crystal	symmetry	case	functional	result	experiment
CoFe	#221	-1% [111] uniaxial strain	DFT-PBEsol	lattice constant a 2.792 Å; calculated density 8.757 g/cm³; avg. NN distance r_NN 2.398 Å; shortest Co–X distance (X in the first shell) 2.398 Å; longest Co bond length in the first coordination shell 2.425 Å; avg. transverse strain ε_T 0.222 %	unstrained CoFe (wairauite, Pm-3m): density 8.23 g/cm³ (calculated from X-ray cell); unstrained CoFe (B2, Pm-3m): a = 2.85 Å (298 K)
Tb₂Co₁₄Ga₃	#160	-	DFT-PBE	lattice constant a 8.383 Å; lattice constant c 12.29 Å	-
In₂GaAlN₄	#156	under an applied pressure of 9 GPa	DFT-PBE	lattice constant a 3.301 Å; lattice constant c 10.89 Å; calculated density 6.178 g/cm³; avg. NN distance r_NN 1.958 Å; shortest Al–X distance (X in the first shell) 1.847 Å; longest Al bond length in the first coordination shell 1.977 Å	-
TiTaSi₂	#25	-	DFT-PBEsol	lattice constant a 3.519 Å; lattice parameter b 3.770 Å; lattice constant c 4.475 Å; calculated density 7.972 g/cm³; avg. NN distance r_NN 2.584 Å	-